GGA-PBE predicts that M-type LuTaO4 [C2/c] (remark: doubtful) has an E − E(P-4m2) of -175.7 meV/atom.
GGA-PBEsol predicts that monoclinic AlTaO4 [P2/c, No. 13] has an E − E(P-4m2) of -190.6 meV/atom.
PW91 gives orthorhombic HfSnO4 [Cmmm, No. 65] an E − E(P-4m2) of -53.69 meV/atom.
r²SCAN+D3(BJ) gives monoclinic ScTaO4 [C2/c, No. 15] an E − E(P-4m2) of -89.35 meV/atom.
PBEsol+U gives orthorhombic ordered Hf0.5Ti0.5O2 [Cmmm, No. 65] an E − E(P-4m2) of -65.06 meV/atom.
GGA-PBE gives rhombohedral ordered Cd0.5Zn0.5Se [R3m, No. 160] an E − E(P-4m2) of 11.22 meV/atom.
Stillinger-Weber (force field) predicts that rhombohedral ordered ZnSe0.5Te0.5 [R3m, No. 160] has an E − E(P-4m2) of 7.89 meV/atom.
MACE-MPA-0+D3(BJ) (machine-learned potential) gives M-YTaO4 [C2/c] an E − E(P-4m2) of -208.7 meV/atom.